Computed values

Compound; Space group; System; Theory; Curie temperature from exchange parameters fitted to energies of magnetic configurations [K]
CrVF6; R-3, No. 148; transition: Curie; r2SCAN+rVV10 fit to orders, Monte Carlo; 46
Na3Fe4O8; P1, No. 1; transition: Curie; r2SCAN fit to orders, Monte Carlo; 992